First-principles data

compound & symmetry & system & method & result \\
\hline
CdMgO$_8$Zn$_6$ & Cm & +0.5% biaxial strain in the (001) plane & MACE-MPA-0 (machine-learned potential) & total energy per atom referenced to zero strain 0.308 meV atom⁻¹; ⟨σ$_∥$⟩ (tension positive) 0.767 GPa \\
boron nitride & P$\bar{6}$m2 & -1% uniaxial strain along [11-20] & GFN1-xTB (tight binding) & total energy per atom referenced to zero strain 2.259 meV atom⁻¹; uniaxial stress σ (positive in tension) -7.860 GPa \\